Calculated properties

According to r²SCAN-D4//ωB97X-D3(BJ), the gas-phase dissociation SH(NEtMe) → SH + NEtMe (remark: not checked against measurements) has a BDE(0 K) of 2.25 eV.

At the HSE06 ΔSCF on r²SCAN+rVV10 geometries level, a surface Zr atom (bonded to 6 O, and to N of the adsorbate; 0.9 Å below the adsorbate-free surface's top heavy atom; one of 2 alike) beside intact adsorbed HfCp(NMe2)3 on clean monoclinic ZrO<sub>2</sub>(-111) surface (at a coverage of 0.75/nm²) (remark: its lab check passed, but had no case like this; less sure for a transition metal in a compound) shows a Zr 3d5/2 binding energy shift relative to the substrate peak of -0.31 eV.

At the rev-vdW-DF2 level, the reaction RuCp2(g) + CH3CH2OH(g) → Ru(s) + 2 CpH(g) + CH3CHO(g) (remark: this method missed its lab check, putting depositions too far uphill) shows a reaction energy (electronic) of 0.91 eV, a Gibbs free energy change at 200 °C for gaseous reactants and products each at 1 bar of -0.18 eV, a Gibbs free energy change at 300 °C for gaseous reactants and products each at 1 bar of -0.38 eV and a Gibbs free energy change at 400 °C for gaseous reactants and products each at 1 bar of -0.57 eV.

At the ωB97M-V//ωB97X-D3(BJ) level, gaseous Ta(OEt)4⁺ (cation of: tetraethoxotantalum) shows a ground-state multiplicity of 1.

According to r²SCAN ΔSCF on r²SCAN+rVV10 geometries, a C atom (bonded to 3 H and In; C-In 2.18 Å; one of 2 alike) of intact adsorbed InMe3 on amorphous SiO<sub>2</sub> with a surface OH density of 4.1 nm⁻² (at a coverage of 0.69/nm²) (remark: not checked against measurements; one small patch, and a learned potential made the glass; the surface is metastable, as it has a lower form) has a C 1s core-level shift relative to C bonded to 3 H and In in gas-phase InMe3 of -0.34 eV, an initial-state part of the C 1s shift (relative to C bonded to 3 H and In in gaseous InMe3) of 0.34 eV and a final-state (screening) part of the C 1s shift (relative to C bonded to 3 H and In in gaseous InMe3) of -0.68 eV.

According to harmonic transition-state theory on RPBE//rev-vdW-DF2, SiH<sub>3</sub>Cl(ads) → SiH<sub>3</sub>(ads) + Cl(ads) on Si-terminated tetragonal WSi<sub>2</sub>(112) (remark: the reactant is unbound in this method, so this means little) has a log10 of the forward rate constant in s⁻¹ at 200 °C of 6.7, a log10 of the forward rate constant in s⁻¹ at 300 °C of 7.5 and a log10 of the forward rate constant in s⁻¹ at 400 °C of 8.0.

At the r²SCAN+rVV10 level, monoclinic ZrO<sub>2</sub>, space group P21/c, doped with aluminum (12.5% of cation sites) and containing 3.12% compensating oxygen vacancies (zero pressure, one Zr<sub>28</sub>Al<sub>4</sub>O<sub>62</sub> SQS) shows an average Born effective charge of Al of 3.42 e, an average Born effective charge of Zr of 5.18 e and an average Born effective charge of O of -2.56 e.

At the DFT (r2SCAN) level, Ga-vacancy-assisted migration of Ga-site Ge in gallium nitride (path: the lowest for long-range travel within one plane, charge -2) (remark: a rival form or path lies close; not checked against measurements) shows an E<sub>m</sub>(ΔV/V<sub>0</sub> = -1.5%, hydrostatic strain) of 2.557 eV, an E<sub>m</sub>(ΔV/V<sub>0</sub> = +1.5%, hydrostatic strain) of 2.698 eV, a migration energy at -2% biaxial strain in the (001) plane of 2.460 eV, a migration energy at +2% biaxial strain in the (001) plane of 2.770 eV, a diffusion barrier for the most favourable orientation under uniaxial [100] loading, strain -1% of 2.498 eV and a diffusion barrier for the most favourable orientation under uniaxial [100] loading, strain +1% of 2.604 eV.

According to optB88-vdW//r²SCAN+rVV10, the reaction NH2* + phenol → OPh* + NH3 on amorphous Si<sub>3</sub>N<sub>4</sub>, surface groups: 4.3 NH<sub>2</sub>/nm² + 4.3 NH/nm² (1.16 nm² supercell) (remark: not checked against measurements; its edge-sharing tetrahedra may be unusually reactive; one patch of a glass that a learned potential made; the slab has a lower form) has a ΔE<sub>rxn</sub> (separated reactants → adsorbed products) of -1.33 eV, an E(separated products) − E(separated reactants) of -0.79 eV and a desorption energy of the gaseous by-product of 0.54 eV.

According to PBEsol on HSE06 geometries, B on Ge's site next to a vacancy of Ge in diamond-cubic Ge (space group Fd-3m) (at the measured lattice, charge 0, spin 1/2, about Cs symmetry, nucleus: Ge with 4 Ge at 2.45 to 2.46 Å, 4.09 Å from the atom with the most spin) (remark: sensitive to the k-mesh) has a site spin magnetisation (Voronoi-cell integration) of 0.033 electrons.

At the r²SCAN on r²SCAN+rVV10 geometries level, an isolated slab with 2 metal-atom layers built from bulk P42/nmc Hf<sub>0.5</sub>Zr<sub>0.5</sub>O<sub>2</sub> in the (001) orientation (indexed on a 3.6 × 3.6 × 5.2 Å cell, Hf and Zr in alternate planes, in-plane lattice relaxed, with areas as cut, bare, held to its symmetry) (remark: not checked against measurements; keeps its phase only while its symmetry is held) shows an E<sub>surf</sub> (mean of both faces) of 0.75 J/m2, an energy above the bulk monoclinic (P21/c) polymorph of 712.9 meV per cation and a vacuum-level difference ΔE<sub>vac</sub> between the two sides (absolute value) of 0.00 eV.

According to RPBE//r²SCAN+rVV10, the reaction PhPO3H2 → C6H6O3P* + H* (by C-H scission; PhPO3H2 = phenylphosphonic acid) on clean (111) facet of Cu (0.88 nm² supercell) (remark: not checked against measurements) has a ΔE<sub>rxn</sub> (separated reactants → adsorbed products) of 1.87 eV.

According to a collision-limit estimate on ωB97M-V//PBE0-D3(BJ), the gas-phase reaction W(nPr)F5 → WF5 + nPr (remark: not checked against measurements) has a log10(k∞,max/s⁻¹) at 200 °C of 0.4, a log10(k∞,max/s⁻¹) at 300 °C of 3.9 and a log10(k∞,max/s⁻¹) at 400 °C of 6.4.

According to DFT (r2SCAN), an In atom (bonded to 6 O; 3.40 Å from the defect) at an O vacancy holding two H (charge +2; as one H on metal and a hydroxyl; the missing O was bonded to 1 In, 2 Ga and 1 Zn; nearest metals Ga at 1.7 Å, Ga at 2.2 Å, In at 2.4 Å, Zn at 2.5 Å and Zn at 3.6 Å) in amorphous multicomponent oxide with In, Ga and Zn cations in a mole ratio of 1:2:1 (remark: such values missed their lab check, which had only other elements; a learned potential made the glass) has a C_Q (e²qQ/h) of ¹¹⁵In of -243 MHz and an EFG asymmetry parameter η of 0.75.

According to rev-vdW-DF2, the band of the symmetric N-H stretch of NH2 bonded to Si (4 modes per cell) at the reacting site before the step N-H* + HfCl4 → N-HfCl3* + HCl on Si(100)-(2×1), with one NH2 and one H on each dimer, and every NH2 on the same side of the row (1.2 nm² cell) has an intensity-weighted mean harmonic frequency of 3368 cm-1.

According to r²SCAN with HSE06 band edges, interstitial As in B-Ta2O5 (space group C2/c) (remark: a lower state may be missing; a further charge may be stable) has a highest stable charge state of 5 e and a q<sub>min</sub> (lowest stable charge state) of -1 e.

At the HSE06 on r²SCAN geometries level, an O atom (bonded to 2 In and 2 Ga; 2.84 Å from the defect) at an O vacancy holding one H (charge +1; as H on metal; the missing O was bonded to 2 In and 2 Ga; nearest metals Ga at 1.8 Å, Ga at 2.0 Å, In at 2.3 Å, In at 2.4 Å and Ga at 3.4 Å) in amorphous multicomponent oxide with In, Ga and Zn cations in a mole ratio of 4:1:1 (remark: such values missed their lab check; a learned potential made the glass) shows a ¹⁷O QCC (C_Q) of -2.50 MHz.

At the DFT (r2SCAN) level, a Zn atom (bonded to 4 O; 3.75 Å from the defect) at an O vacancy holding one H (charge +1; as H on metal; the missing O was bonded to 3 In; nearest metals In at 1.8 Å, In at 2.1 Å, In at 3.5 Å, In at 3.6 Å and In at 3.6 Å) in amorphous indium-zinc oxide (2:1 In:Zn) (remark: such values missed their lab check; a learned potential made the glass; includes a lasting rearrangement of the glass) shows a ⁶⁷Zn quadrupole coupling C_Q (eQV_zz/h) of 18.6 MHz and an EFG asymmetry parameter η of 0.78.

At the optB88-vdW//rev-vdW-DF2 level, the reaction Co(Me-amd)2* + H* → Co(Me-amd)* + HMe-amd* on Al/Co-terminated CoAl(110) (HMe-amd: N,N'-dimethylacetamidine, Me-amd: N,N'-dimethylacetamidinate) (remark: the same calculation in rev-vdW-DF2 missed its lab check; the saddle has no imaginary mode on a rigid slab; the program warned about an electronic state; the saddle is only one stage's, and another may be higher; DFT didn't follow the whole path) shows a transition-state energy relative to the separately adsorbed reactants of 1.92 eV.

At the RPBE//r²SCAN+rVV10 level, the etch step *Al + *OH + HF(g) → *Al-F + H2O(g) (HF turning OH into H2O) on AlN(0001) surface with 3/4 ML OH and 1/4 ML H<sub>2</sub>O atop the surface Al atoms (1.00 nm² surface cell) (remark: not checked against measurements; the polar slab has an unscreened field; the surface is metastable, as it has a lower form) shows an E<sub>TS</sub> − E<sub>separated</sub> reactants of 0.27 eV and an E<sub>TS</sub> − E<sub>products</sub>(ads) of 0.28 eV.

At the r²SCAN-D4//ωB97X-D3(BJ) level, dissociative electron capture by gaseous In(NCO)<sub>3</sub> to form the In(NCO)<sub>2</sub>⁻ anion and neutral NCO (remark: not checked against measurements) shows a 0 K thermochemical threshold energy of -0.09 eV.

According to hybrid DFT (HSE06), oxygen vacancy (V_O) in amorphous indium gallium zinc oxide with In:Ga:Zn = 4:2:3 (168-atom supercell, sample 6, E<sub>F</sub> at the CBM, referenced to ½O<sub>2</sub>) (remark: a learned potential made the glass; not checked against measurements) has a site-minimum formation energy, charge 0 of 2.40 eV.

At the DFT (r2SCAN) level, a contact between two (001) faces of CoSi in the B20 structure with 28.6 oxygen atoms per square nanometer in between (stack given from the bottom upwards, close-packed rows aligned) (remark: an idealized interface; a lower structure may exist) shows a σ<sub>Bader</sub>(O) of -48.1 e/nm².

At the HSE06 on r²SCAN geometries level, a Ga atom (bonded to 4 O at 1.85 to 1.97 Å) in amorphous InGaZnO4 of low density (5.24 g/cm³) (defect-free, quenched sample 1) (remark: such values missed their lab check; a learned potential made the glass) shows a ⁷¹Ga quadrupolar coupling constant C_Q of -22.9 MHz.

According to rev-vdW-DF2, the reaction Al(N(CH3)2)(CH3)2* → Al(N(CH3)2)(CH3)* + CH3* on Al-terminated γ-TiAl(110) (remark: this method puts whole depositions too far uphill) has a reaction energy E<sub>rxn</sub>, non-interacting separate adsorbates of -0.06 eV.

According to r²SCAN+rVV10//rev-vdW-DF2, the reaction CH3N(CH)CH2* → CH3N(C)CH2* + H* on Mo(110) (remark: not checked against measurements) has a reaction energy E<sub>rxn</sub>, non-interacting separate adsorbates of -0.41 eV.

According to scalar-relativistic Hartree-Fock, the isolated neutral Mg–Hf diatomic system (head-on approach along the lowest potential curve found, at the stated c.m. energy) (remark: not checked against measurements; lacks spin-orbit coupling, which matters here) has a minimum internuclear distance at a collision energy of 1 eV of 2.469 Å, a minimum internuclear distance at a collision energy of 3 eV of 2.107 Å, a minimum internuclear distance at a collision energy of 10 eV of 1.684 Å, a minimum internuclear distance at a collision energy of 30 eV of 1.340 Å and a minimum internuclear distance at a collision energy of 100 eV of 1.022 Å.

According to PW6B95-D3(BJ)//ωB97X-D3(BJ), the gas-phase reaction MoO2Br2 + SiH3OSiOSiH3 → MoO2(SiBr(OSiH3)2)Br (second reactant: a molecular model of a twofold Si, which is a silylene; surface modeled: silica) (remark: not checked against measurements) has a 298 K enthalpy of the transition structure for elementary step 2 of 2 on the singlet PES relative to infinitely separated reactants of -119.7 kJ/mol.

At the HISS level, a-InGaZnO (In:Ga:Zn = 3:2:1) with one O atom replaced by N (first shell of the O site before the defect is introduced: Ga at 2.00 Å, In at 2.15, 2.17 and 2.23 Å) (remark: a learned potential made the glass; not checked against measurements, and a related check on crystals missed; one site in one model) shows a (+1/-1) transition level below the conduction band of 1.15 eV and a (+1/-1) transition level above the valence band of 1.91 eV.

At the B3LYP-D4/C-PCM level, the second transition state in the aqueous cleavage of the Ti-N bond of Ti(OH)3-NH2 (a cluster model of the oxidised surface of a nitride of Ti) by F⁻ (3 further explicit waters, etchant at 1 mol/L, a path on which the metal first binds the new group; at this point: Ti-N breaks) shows an interatomic distance r(Ti-N) for the bond to the departing group of 3.026 Å and an absolute value of the imaginary frequency of 134 cm-1.

According to r²SCAN+rVV10, a cluster of 3 Ru atoms on the clean rutile TiO<sub>2</sub>(110) surface (most favorable stacked or standing-up configuration) (remark: depends on the slab's thickness) has a minimum Ru-Ru interatomic distance in the cluster of 2.34 Å, a shortest bond length to surface O of 2.16 Å, a sum of the Bader charges of the cluster atoms of 0.72 e, a total Hirshfeld spin moment of the cluster of 6.0 Bohr magnetons and an adhesion energy relative to the free cluster frozen in its supported geometry (positive = bound) of 4.59 eV.

According to ωB97X-D3(BJ), gaseous MgCl(OtBu) (name: (tert-butoxo)chloromagnesium) has a stockholder (Hirshfeld) charge on Mg of 0.74 e, a stockholder (Hirshfeld) charge on Cl of -0.37 e and a Hirshfeld charge of the tert-butoxy group of -0.37 e.